Within r²SCAN, tetragonal V2CoPd9 (P4/mmm) is found to have a vanadium electric field gradient (Vzz) of -1.07 ×10²¹ V/m², an EFG asymmetry parameter η at the V site of 0.00, an absolute value of eQV_zz/h at the vanadium nucleus of 1.34 MHz, a highest NQR transition frequency for V of 0.288 MHz, a cobalt electric field gradient (Vzz) of -3.27 ×10²¹ V/m² and an EFG asymmetry parameter η at the Co site of 0.00.
Within r²SCAN, orthorhombic Na2NiS2 (Cmc2_1) is found to have a nickel electric field gradient (Vzz) of -12.2 ×10²¹ V/m², an EFG asymmetry parameter η at the Ni site of 0.01, an absolute value of eQV_zz/h at the nickel nucleus of 47.7 MHz and a highest NQR transition frequency for Ni of 23.8 MHz.